Calculated properties

cyclo[CCCHCHCHCH](ads) on Pt(111) was studied in rev-vdW-DF2, where its shortest C-Pt distance (adsorbate C, surface Pt) equals 2.01 Å and its d_max(C-C) within the adsorbate equals 1.42 Å.